Formula	Symmetry	System	Functional	Average C–Ga bond length (4 bonds of the defect C, 64-site supercell, single k-point) [Å]
zinc-blende GaAs	F-43m	C on As's site, charge -1, Td symmetry	HSE06 at r²SCAN's lattice	2.052